DFT results

gas-phase electron-impact dissociative ionization e + GaH$_{3}$(OH$_{2}$) → GaH$_{2}$(OH$_{2}$)⁺ + H + 2e by CCSD(T)//ωB97X-D3(BJ) (remark: not checked against measurements) → thermochemical threshold at 0 K 9.30 eV
gas-phase ion-pair formation e⁻ + RhCp(CO)(OH2) → RhCp(CO)⁻ + H2O⁺ + e⁻ by ωB97M-V//ωB97X-D3(BJ) (remark: not checked against measurements) → thermochemical threshold at 0 K 11.77 eV
gas-phase DEA reaction AsH(SiH$_{3}$) + e⁻ → As(SiH$_{3}$) + H⁻ by B2GP-PLYP-D3(BJ)//ωB97X-D3(BJ) (remark: not checked against measurements) → thermochemical threshold at 0 K 2.33 eV
dissociative electron attachment to gas-phase IrHCl$_{2}$ yielding IrHCl⁻ + Cl by ωB97M-V//ωB97X-D3(BJ) (remark: not checked against measurements) → thermochemical threshold at 0 K 0.98 eV
gas-phase electron-impact dissociative ionization e + YHCl$_{2}$ → YCl$_{2}$⁺ + H + 2e by CCSD(T)//ωB97X-D3(BJ) (remark: not checked against measurements) → thermochemical threshold at 0 K 9.66 eV
gas-phase dissociative electron attachment e⁻ + MgEt(NH2) → Mg(NH2) + C2H5⁻ by B2GP-PLYP-D3(BJ)//ωB97X-D3(BJ) (remark: not checked against measurements) → thermochemical threshold at 0 K 2.69 eV
gas-phase electron-impact dissociative ionization TiI3 + e⁻ → I⁺ + TiI2 + 2e⁻ by B2GP-PLYP-D3(BJ)//ωB97X-D3(BJ) (remark: not checked against measurements; includes a large, rough spin-orbit shift) → thermochemical threshold at 0 K 13.31 eV
the gas-phase ion-pair formation e⁻ + Si(NMe2)2(OMe) → Si(NMe2)2⁺ + OCH3⁻ + e⁻ by r2SCAN-D4//ωB97X-D3(BJ) (remark: not checked against measurements) → thermochemical threshold at 0 K 8.79 eV
gas-phase dissociative ionization e⁻ + ZnMe(NiPr2) → Zn(NiPr2)⁺ + CH3 + 2 e⁻ by r2SCAN-D4//ωB97X-D3(BJ) (remark: not checked against measurements; a ground state's spin is unsure) → thermochemical threshold at 0 K 9.87 eV
dissociative ionization of gaseous RhS$_{2}$ into RhS + S⁺ + 2 e⁻ by electron impact by PBE0-D3(BJ)//ωB97X-D3(BJ) (remark: not checked against measurements; a ground state's spin is unsure; a species has a lower, rearranged form) → thermochemical threshold at 0 K 13.63 eV
Pt⁺ + O⁻ ion-pair channel in gas-phase electron–PtO collisions by PBE0-D3(BJ)//ωB97X-D3(BJ) (remark: not checked against measurements; includes a large, rough spin-orbit shift) → thermochemical threshold at 0 K 11.54 eV
the gas-phase dissociative electron attachment e⁻ + AlCl2(dmp) → AlCl(dmp) + Cl⁻, dmp: 3-dimethylaminopropyl by r2SCAN-D4//ωB97X-D3(BJ) (remark: not checked against measurements) → thermochemical threshold at 0 K 1.75 eV